Computed values

| formula | space group | system | functional | remark | r2SCAN E_act for surface dissociation of H2S (gas-phase initial state) [eV] |
|---|---|---|---|---|---|
| Zr6PtGa | Pm-3, No. 200 | (111) surface plane | r2SCAN meta-GGA | on (111), with the saddle 0.83 eV below the gas | 0.00 |
| rock-salt titanium mononitride | - | (100) surface plane | r2SCAN meta-GGA | on (100), with the saddle 0.18 eV below the gas | 0.00 |